Formula	System	Theory	Remark	Isotropic ⁷³Ge hyperfine constant [MHz]	Uniaxial part (A∥ − A_iso)/2 of the Ge-73 hyperfine tensor [MHz]
zinc-blende GeSi	V(Ge), an ordered alloy, charge -2, spin 1, about D2d symmetry, nucleus: Ge with 4 Si at 2.40 to 2.42 Å, 6.37 Å from the atom with the most spin, mean of 4 alike	hybrid DFT (HSE06)	a lower, rearranged state exists; the state is in doubt; the isotropic part lacks core polarization	-2.06	-0.45